r2SCAN predicts that the Mössbauer signal from 193Ir nuclei in La6CoIrSn2 in C2/m, no. 12 has an Ir quadrupole splitting of 2.24 mm/s, a V_zz at the Ir nucleus of 14.6 ×10²¹ V/m² and an electric field gradient asymmetry η at the iridium nucleus of 0.03.

r2SCAN predicts that the Mössbauer signal from 197Au nuclei in SrPd2AuGe in P4/nmm, no. 129 has an Au quadrupole splitting of -2.61 mm/s, a V_zz at the Au nucleus of -24.6 ×10²¹ V/m² and an electric field gradient asymmetry η at the gold nucleus of 0.00.

r2SCAN predicts that the Mössbauer signal from 193Ir nuclei in MgIr3B in R-3m, no. 166 has an Ir quadrupole splitting of -3.64 mm/s, a V_zz at the Ir nucleus of -21.9 ×10²¹ V/m² and an electric field gradient asymmetry η at the iridium nucleus of 0.71.

r²SCAN+rVV10 gives the 193Ir Mössbauer spectrum of Pd5IrTe12 in C2/m an Ir quadrupole splitting of 1.67 mm/s, a V_zz at the Ir nucleus of 10.9 ×10²¹ V/m² and an electric field gradient asymmetry η at the iridium nucleus of 0.03.

r2SCAN predicts that the 193Ir Mössbauer spectrum of IrO(PO4) in C2/c has an Ir quadrupole splitting of 2.76 mm/s, a V_zz at the Ir nucleus of 16.7 ×10²¹ V/m² and an electric field gradient asymmetry η at the iridium nucleus of 0.66.

r2SCAN predicts that the Mössbauer signal from 197Au nuclei in AgAuSn in R-3m, no. 166 has an Au quadrupole splitting of -0.25 mm/s, a V_zz at the Au nucleus of -2.35 ×10²¹ V/m² and an electric field gradient asymmetry η at the gold nucleus of 0.00.

r²SCAN+rVV10 gives the Mössbauer signal from 193Ir nuclei in Y2IrTe in R3m, no. 160 an Ir quadrupole splitting of 0.66 mm/s, a V_zz at the Ir nucleus of 4.25 ×10²¹ V/m² and an electric field gradient asymmetry η at the iridium nucleus of 0.00.

r²SCAN+rVV10 predicts that the Mössbauer signal from 197Au nuclei in Ca3AuSb2 in Pnma, no. 62 has an Au quadrupole splitting of 2.87 mm/s, a V_zz at the Au nucleus of 27.0 ×10²¹ V/m² and an electric field gradient asymmetry η at the gold nucleus of 0.05.

r²SCAN+rVV10 predicts that the Mössbauer signal from 193Ir nuclei in Ba6IrP2Br3 in C2/m, no. 12 has an Ir quadrupole splitting of 0.02 mm/s, a V_zz at the Ir nucleus of 0.142 ×10²¹ V/m² and an electric field gradient asymmetry η at the iridium nucleus of 0.78.

r2SCAN predicts that the Mössbauer signal from 197Au nuclei in MgPdPtAu in Pmmm, no. 47 has an Au quadrupole splitting of -1.33 mm/s, a V_zz at the Au nucleus of -11.6 ×10²¹ V/m² and an electric field gradient asymmetry η at the gold nucleus of 0.69.

r²SCAN+rVV10 gives the 197Au Mössbauer spectrum of FrAu3S2 in P-3m1 an Au quadrupole splitting of -5.17 mm/s, a V_zz at the Au nucleus of -48.5 ×10²¹ V/m² and an electric field gradient asymmetry η at the gold nucleus of 0.14.

r2SCAN gives the Mössbauer signal from 197Au nuclei in Ba5RhAu2 in C2/c, no. 15 an Au quadrupole splitting of -1.13 mm/s, a V_zz at the Au nucleus of -9.53 ×10²¹ V/m² and an electric field gradient asymmetry η at the gold nucleus of 0.85.

r2SCAN predicts that the Mössbauer signal from 197Au nuclei in PtAu2Zn3 in P4/mmm, no. 123 has an Au quadrupole splitting of 0.95 mm/s, a V_zz at the Au nucleus of 8.97 ×10²¹ V/m² and an electric field gradient asymmetry η at the gold nucleus of 0.00.

r2SCAN predicts that the Mössbauer signal from 193Ir nuclei in Y8IrIn3 in P63mc, no. 186 has an Ir quadrupole splitting of 1.45 mm/s, a V_zz at the Ir nucleus of 9.38 ×10²¹ V/m² and an electric field gradient asymmetry η at the iridium nucleus of 0.00.

r2SCAN predicts that the Mössbauer signal from 197Au nuclei in TaRhAu in Imm2, no. 44 has an Au quadrupole splitting of -1.63 mm/s, a V_zz at the Au nucleus of -14.8 ×10²¹ V/m² and an electric field gradient asymmetry η at the gold nucleus of 0.47.

r2SCAN predicts that the Mössbauer signal from 197Au nuclei in Ca3Au2Zn9 in Immm, no. 71 has an Au quadrupole splitting of 2.56 mm/s, a V_zz at the Au nucleus of 22.9 ×10²¹ V/m² and an electric field gradient asymmetry η at the gold nucleus of 0.57.

r2SCAN gives the Mössbauer signal from 197Au nuclei in RbAu(N3)4 in C2/c, no. 15 an Au quadrupole splitting of 1.97 mm/s, a V_zz at the Au nucleus of 18.6 ×10²¹ V/m² and an electric field gradient asymmetry η at the gold nucleus of 0.06.

r2SCAN predicts that the Mössbauer signal from 197Au nuclei in CeAuZn in Pnma, no. 62 has an Au quadrupole splitting of 3.69 mm/s, a V_zz at the Au nucleus of 34.8 ×10²¹ V/m² and an electric field gradient asymmetry η at the gold nucleus of 0.01.

r2SCAN predicts that the Mössbauer signal from 197Au nuclei in Au2Ga2Bi in I4/mmm, no. 139 has an Au quadrupole splitting of -1.55 mm/s, a V_zz at the Au nucleus of -14.6 ×10²¹ V/m² and an electric field gradient asymmetry η at the gold nucleus of 0.00.

r2SCAN predicts that the 193Ir Mössbauer spectrum of Ni3Ir in C2/m has an Ir quadrupole splitting of -0.58 mm/s, a V_zz at the Ir nucleus of -3.52 ×10²¹ V/m² and an electric field gradient asymmetry η at the iridium nucleus of 0.67.

r2SCAN predicts that the Mössbauer signal from 193Ir nuclei in Mg6Ir2Pd in P-3m1, no. 164 has an Ir quadrupole splitting of -0.56 mm/s, a V_zz at the Ir nucleus of -3.62 ×10²¹ V/m² and an electric field gradient asymmetry η at the iridium nucleus of 0.00.

r2SCAN gives the Mössbauer signal from 193Ir nuclei in Sr3IrC4 in C2/m, no. 12 an Ir quadrupole splitting of -10.91 mm/s, a V_zz at the Ir nucleus of -70.3 ×10²¹ V/m² and an electric field gradient asymmetry η at the iridium nucleus of 0.19.

r²SCAN+rVV10 gives the Mössbauer signal from 197Au nuclei in Au2SeBr6 in C2/c, no. 15 an Au quadrupole splitting of -3.24 mm/s, a V_zz at the Au nucleus of -30.2 ×10²¹ V/m² and an electric field gradient asymmetry η at the gold nucleus of 0.27.

r2SCAN predicts that the Mössbauer signal from 197Au nuclei in AuAlSn in P4/nmm, no. 129 has an Au quadrupole splitting of 0.39 mm/s, a V_zz at the Au nucleus of 3.69 ×10²¹ V/m² and an electric field gradient asymmetry η at the gold nucleus of 0.00.

r2SCAN gives the Mössbauer signal from 197Au nuclei in Cu5AuGe2 in I4/mmm, no. 139 an Au quadrupole splitting of -1.18 mm/s, a V_zz at the Au nucleus of -11.2 ×10²¹ V/m² and an electric field gradient asymmetry η at the gold nucleus of 0.00.

r²SCAN+rVV10 gives the Mössbauer signal from 197Au nuclei in C11H20AuClN2 in C2/c, no. 15 an Au quadrupole splitting of -7.08 mm/s, a V_zz at the Au nucleus of -66.7 ×10²¹ V/m² and an electric field gradient asymmetry η at the gold nucleus of 0.08.

r2SCAN predicts that the Mössbauer signal from 197Au nuclei in Sc2AuAl in P4/mmm, no. 123 has an Au quadrupole splitting of 0.49 mm/s, a V_zz at the Au nucleus of 4.61 ×10²¹ V/m² and an electric field gradient asymmetry η at the gold nucleus of 0.00.

r2SCAN gives the Mössbauer signal from 197Au nuclei in Ti4AuC3 in P63/mmc, no. 194 an Au quadrupole splitting of -3.78 mm/s, a V_zz at the Au nucleus of -35.7 ×10²¹ V/m² and an electric field gradient asymmetry η at the gold nucleus of 0.00.

r²SCAN+rVV10 gives the Mössbauer signal from 197Au nuclei in KHg2AuBr8 in P-1, no. 2 an Au quadrupole splitting of -0.61 mm/s, a V_zz at the Au nucleus of -5.19 ×10²¹ V/m² and an electric field gradient asymmetry η at the gold nucleus of 0.85.

r2SCAN predicts that the Mössbauer signal from 193Ir nuclei in V6Ru5Ir in P2/m, no. 10 has an Ir quadrupole splitting of 1.02 mm/s, a V_zz at the Ir nucleus of 5.75 ×10²¹ V/m² and an electric field gradient asymmetry η at the iridium nucleus of 0.99.

r2SCAN predicts that the 197Au Mössbauer spectrum of SrPd4Au2 in I4/mmm has an Au quadrupole splitting of -0.80 mm/s, a V_zz at the Au nucleus of -7.55 ×10²¹ V/m² and an electric field gradient asymmetry η at the gold nucleus of 0.00.

r²SCAN+rVV10 predicts that the 197Au Mössbauer spectrum of C11H9AuCl3N in P-1 has an Au quadrupole splitting of 0.94 mm/s, a V_zz at the Au nucleus of 8.41 ×10²¹ V/m² and an electric field gradient asymmetry η at the gold nucleus of 0.55.